First-principles data

| Crystal | Symmetry | Case | Theory | Density of electronic states g(E) within roughly 0.2 eV on either side of the Fermi level [states/eV per atom] | Average Fermi velocity [10⁵ m/s] |
|---|---|---|---|---|---|
| cadmium(II) telluride (CdTe) | No. 225 | using the YbTe cell parameters | PW91+SOC | 0.523 | 4.302 |